Q: What does HSE03 give for a sheet of SiAsS (space group P-1) (1 layer)?
A: The calculated smallest direct gap is 2.869 eV.

Task: estimate the HSE06 result for a neutral interstitial H atom in orthorhombic AlCo5MoTa (space group Amm2, #38) (32-atom supercell).
Answer: spin polarisation near the Fermi level 30.64 %, net spin moment of the cell 28.83 μB and largest spin moment on one atom 1.968 μB